First-principles data

| compound | symmetry | system | method | electronic DOS in a window of about ±0.2 eV centered on the Fermi energy [states/eV per atom] |
|---|---|---|---|---|
| IrAgZn₄Si₂ (iridium silver zinc silicide) | P6̄m2, hexagonal | - | DFT-PBEsol | 0.294 |
| Ta-Ni compound TaNi₂ | Cmmm, orthorhombic | lattice fixed to that of TaRh₂ | DFT-PBEsol | 1.372 |